Simulation summary

When CsGaCl3 (Fm-3m) is calculated with PBEsol, the electron effective mass is 0.31 electron masses.

When SrB₂S₄ (Cccm) is calculated with rSCAN, the electron effective mass is 0.60 electron masses.

When C₈H₈OS₂ (P-1) is calculated with r2SCAN+D3(BJ) (remark: doubtful), the electron effective mass is 4.46 electron masses.

We ran AM05 on MgZnTiO4 (Cm) (remark: doubtful) and found that its electron effective mass is 2.37 electron masses.

When Sr2SiO4 (I4/mmm) is calculated with vdW-DF-C09, the electron effective mass is 0.54 electron masses.

When C₁₂H₁₂N₂Te₂ (P-1) is calculated with r2SCAN+D3(BJ), the electron effective mass is 1.24 electron masses.

When delafossite LaCuO₂ (under biaxial strain of -3% in the (11-20) plane) is calculated with HSE06, the electron effective mass is 0.62 electron masses.

We ran N12 on In2Al2STe3 (P3m1) (+2% biaxial strain in the (0001) plane, other dimensions held) and found that its electron effective mass is 0.18 electron masses.

When Cs3Rb2CuBiSb (R3m) (at 6 GPa) is calculated with GLLB-SC, the electron effective mass is 0.49 electron masses.

When CCl2F3I (Cmce) is calculated with rVV10 (remark: doubtful), the electron effective mass is 3.37 electron masses.

When LaScAl₂O₆ (Imm2) is calculated with vdW-DF, the electron effective mass is 1.75 electron masses.

When BaCa₂Sc₄O₉ (R-3m) is calculated with mBEEF, the electron effective mass is 0.74 electron masses.

When SrMg₄O₅ (C2/m) (under biaxial strain of +4.5% in the (001) plane) is calculated with PBEsol, the electron effective mass is 0.31 electron masses.

When MgCu₂SiSSe₃ (Cm) is calculated with WC, the electron effective mass is 0.15 electron masses.

We ran LDA on Ca₂Lu₂O₅ (P4/mmm) and found that its electron effective mass is 0.37 electron masses.

When Li5HF4 (R-3m) (+3% biaxial strain in the (0001) plane) is calculated with PBEsol, the electron effective mass is 0.75 electron masses.

We ran r2SCAN on Pb₂ZrSnO₆ (Pmm2) and found that its electron effective mass is 0.35 electron masses.

When Ag₂ZnGa₂S₅ (Cm) (under biaxial strain of -1% in the (001) plane) is calculated with WC, the electron effective mass is 0.15 electron masses.

We ran r2SCAN on C₁₄H₁₄N₄O₄ (P-1) (biaxially strained by +4.5% in the (100) plane, cell otherwise fixed) (remark: doubtful) and found that its electron effective mass is 6.07 electron masses.

We ran PBEsol on orthorhombic KCNS (+3% strain along the [100] axis, no transverse cell relaxation) and found that its electron effective mass is 0.85 electron masses.

We ran GFN1-xTB (tight binding) on SnSi5C6 (P-4m2) and found that its electron effective mass is 0.44 electron masses.

We ran r2SCAN on Li₄Sr₄Bi₃Sb (I4mm) (-0.75% [100] uniaxial strain) and found that its electron effective mass is 0.53 electron masses.

We ran BLYP on anatase TiO2 (I41/amd) and found that its electron effective mass is 0.61 electron masses. Experimentally, it has an electron mass of 1 m_e (anatase, smallest effective mass, slightly oxygen-deficient).

When LiAlSiS₄ (I-4) is calculated with HSE06, the electron effective mass is 0.49 electron masses.

We ran GLLB-SC on BaSr3SeTe3 (Amm2) (+2% biaxial strain in the (010) plane, other dimensions held) (remark: doubtful) and found that its electron effective mass is 0.40 electron masses.

We ran rev-vdW-DF2 on PdPtSe₂O₆ (P-1) (-3% [001] uniaxial strain) (remark: doubtful: the k-points may have missed a band edge, or a crossing of bands) and found that its electron effective mass is 1.63 electron masses.

When PbHfSiO5 (C2/c) is calculated with MS2 (remark: doubtful), the electron effective mass is 1.37 electron masses.

We ran PBEsol on Ca4BiTe2Br (P2) (remark: doubtful) and found that its electron effective mass is 0.33 electron masses.

We ran LDA on TlIF₆ (R-3m) and found that its electron effective mass is 1.24 electron masses.

We ran LDA on GaAl₄PAs₄ (R3m) and found that its electron effective mass is 0.33 electron masses.

When Cs₄Au₂BiP (Amm2) is calculated with PBEsol, the electron effective mass is 0.47 electron masses.

When FeC₄O₄ (Ibam) (+1% [100] uniaxial strain) is calculated with r2SCAN+rVV10 (remark: doubtful), the electron effective mass is 6.64 electron masses.